{"compound": "cubic Ti₇Ge", "space_group": "#200", "method": "PBEsol+DMFT", "maximum PM-phase persistent d-shell moment [Bohr magnetons]": 0.266, "highest instantaneous on-site magnetic moment of the d electrons [Bohr magnetons]": 1.681, "quasiparticle mass enhancement": 1.255}
{"compound": "Sc2GeSe", "space_group": "R-3m", "system": "+1.12% shear strain between [0001] and [1-100]", "method": "DFT (LDA)", "lowest optical phonon frequency at Γ (imaginary shown as negative) [cm⁻¹]": 160.2}